Simulation summary

Crystal	Case	Method	Remark	Ar reflection angle (from the surface normal) [degrees]	Ar scattering angle on reflection (0 = undeflected) [degrees]
rearranged form of amorphous Si3N4 with F and NH	one impact of a neutral 25 eV Ar atom, incident along the normal, aimed at a point 0.1 Å from the middle of the widest gap between the top atoms, on a line that passes 0.24 Å from H 1.7 Å below the top and 0.37 Å from N 2.5 Å below the top, slab at 0 K	r2SCAN molecular dynamics	not checked against measurements; one trajectory, not a mean; a learned potential made the glass	13	167
amorphous SiO₂ with a free OH surface concentration of 1.4 × 10¹⁴ cm⁻²	one impact of a neutral 25 eV Ar atom, incident along the normal, on a line that passes 1.52 Å from O 3.6 Å below the top and 1.12 Å from O 6.3 Å below the top, slab at 0 K	r2SCAN molecular dynamics	not checked against measurements; one trajectory, not a mean; a learned potential made the glass	38	142
fluorinated monoclinic HfO₂(1̄11) surface with 18.3 F atoms per nm²	one impact of a neutral 15 eV Ar atom, incident along the normal, aimed at a point 0.1 Å from the middle of the widest gap between the top atoms, on a line that passes 1.73 Å from F 1.0 Å above the top and 1.85 Å from F 0.3 Å above the top, slab at 0 K	r2SCAN molecular dynamics	not checked against measurements; one trajectory, not a mean	17	163
graphite(0001)	one impact of a neutral 56 eV Ar atom, incident along the normal, aimed at a point 0.1 Å from the highest C atom, on a line that passes 0.10 Å from C at the top and 1.36 Å from C at the top, slab at 0 K	r2SCAN molecular dynamics	not checked against measurements; one trajectory, not a mean	6	174